Simulation summary

compound & case & method & remark & net Bader charge on the reacting Ti atom at the saddle point [e] & net Bader charge on the reacting F atom at the saddle point [e] \\
\hline
fluorinated anatase TiO2(101), with 5.2 terminal F and 5.2 bridging F per nm² & etch step *TiF2 + *O + HF(g) + H2O(g) → *TiF2-F + *O-H + H2O(g), where F is shared with Ti (HF splitting its H-F bond over TiF2 and O, with H2O as the proton's relay), 1.16 nm² slab cell & r2SCAN+rVV10 & the saddle covers only a later part of the step & 2.43 & -0.69 \\